Computed values

formula & space group & system & method & remark & result \\
\hline
Si0.5Ge0.5(100)-2×1 capped with one H per dimer atom & - & etch step (*Si)GeH3 + H(g) → *Si• + GeH4(g) (H• breaking the last Ge-Si back bond, from the Ge side; once the site has reacted with 2 H2), starting geometry around one Ge atom: Ge-H bonds of 1.53, 1.53 and 1.54 Å, Ge-Si bond of 2.39 Å, in a cell of 1.22 nm² & rev-vdW-DF2//r2SCAN+rVV10 & not checked against measurements; one random arrangement of the alloy & net reaction energy including product desorption, relative to the separated reactants -1.31 eV; reaction energy before product desorption, relative to the separated reactants -1.56 eV; energy to desorb the gaseous product 0.25 eV \\
interstitial O at the metastable form of the coincidence interface of IrAl(110) with O-terminated α-quartz SiO2(0001) & - & one solute atom per 1.27 nm², matched at 10:6 surface cells, rotated by 0°, SiO2 strained by 1.4% and -0.6% & DFT-PBEsol & not checked against measurements; an idealized interface, with no sites tried inside the SiO2; the partner has distorted; the clean interface may be only metastable & energy of the solute at its most stable segregation site minus that at an interstitial site in bulk IrAl -3.66 eV \\
HfO2 (amorphous) & - & one Ar atom, site of lowest insertion energy in one supercell, nearest atom of the unperturbed glass 0.94 Å from its center, tightest contact Ar–O 2.66 Å, thermal motion neglected & r2SCAN+rVV10 & a learned potential made the glass; bonds of the glass change & rigid-host harmonic ω_max of the guest 230 cm⁻¹; ω_harm of the guest (2nd highest mode, fixed host) 180 cm⁻¹; harmonic vibrational frequency of the guest's 3rd highest mode with the glass atoms frozen 110 cm⁻¹ \\
polar orthorhombic (space group No. 29) HfO2 co-substituted with Y (3.12% of cation sites) and Sc (3.12% of cation sites) plus compensating O-site vacancies (1.56% of O sites) & - & fully relaxed, one Hf30YScO63 SQS, lowest unconstrained polarization switching pathway found for 32 f.u. & DFT-PBEsol & not checked against measurements & polarization reversal barrier 50.5 meV per formula unit \\
Ru(0001), with a full layer of H in fcc hollows & - & C atom (in C11H24HfN3, which has no bond to the surface; bonded to H, 2 C and Hf; one of 5 alike) of reacted HfCp(NMe2)3 (turned into C11H24HfN3 (with H from the slab, with no bond to the surface)), coverage 0.99 per nm² & RPBE ΔSCF on r2SCAN+rVV10 geometries & its lab check passed, but had no case like this; other products may be lower; the hole is probably overscreened in this small cell; a charge-transfer final state, so the main line may lie higher & binding energy Eb of the carbon 1s level with respect to the Fermi energy after calibration to one experimental line 285.69 eV \\
gas-phase dissociation BH2(NEtMe) → BH2 + NEtMe & - & - & ωB97M-V//ωB97X-D3(BJ) & not checked against measurements & bond strength (BDE, 0 K) 5.65 eV \\
Ir (iridium) & Fm-3m & N bound to a monovacancy & DFT-r2SCAN & not checked against measurements & log₁₀ cv for 50% N trapping at 100 °C (cv in vacancies per host atom) -12.2; log₁₀ cv for 50% N trapping at 400 °C (cv in vacancies per host atom) -7.2; log₁₀ cv for 50% N trapping at 800 °C (cv in vacancies per host atom) -4.9 \\
(Ca, V)-codoped w-AlN with Ca on 8.33% and V on 4.17% of cation sites & - & no applied stress, one SQS realization with cell contents Al42Ca4V2N48, uniformly poled (one domain) & DFT-PBEsol & not checked against measurements & piezoelectric stress constant e33 1.67 C m⁻²; piezoelectric stress constant e31 -0.60 C m⁻²; piezoelectric stress constant e15 -0.33 C m⁻²; e31,f -1.28 C m⁻² \\
gas-phase reaction MoOCl3 + NH3 → MoOCl2(NH2) + HCl & - & - & transition-state theory on PBE0-D3(BJ) & not checked against measurements; the saddle lies below the separated products; the barrier from the reactants' complex may be much higher & log10(k′/s⁻¹), with k′ the pseudo-first-order rate constant at 100 Pa co-reactant and 200 °C -1.7; log10(k′/s⁻¹), with k′ the pseudo-first-order rate constant at 100 Pa co-reactant and 300 °C -0.9; log10(k′/s⁻¹), with k′ the pseudo-first-order rate constant at 100 Pa co-reactant and 400 °C -0.3 \\
RuAl (ruthenium aluminide) & Pm-3m & B_i, P_B2H6 = P_H2 = 1 bar, solid solution only, compounds not considered & DFT-r2SCAN & not checked against measurements & log10 of the boron solubility (atoms per host atom) at 100 °C -5.6 \\
first intermediate in the aqueous oxidation of the Si-H bond of Si(SiH3)(OH)2-H (a cluster model of silicon) by peracetic acid & - & 3 further explicit waters, etchant at 1 mol/L, multistep oxidation; at this point: adduct & ωB97M-V/SMD//B3LYP-D4 & - & Wiberg bond index of the Si–H bond to the leaving group 0.85; IAO charge on the central Si atom 1.23 e; leaving-hydrogen IAO charge -0.22 e \\
gaseous MoCl2(NCMe) & - & name: (acetonitrile)dichloromolybdenum & ωB97X-D3(BJ) & - & Hirshfeld charge on Mo 0.60 e; per-atom Cl Hirshfeld charge -0.21 e; Hirshfeld charge on the acetonitrile ligand -0.17 e; Hirshfeld spin on Mo 1.76; Hirshfeld spin population ρ_spin of each Cl 0.09; Hirshfeld spin population on the acetonitrile ligand 0.06 \\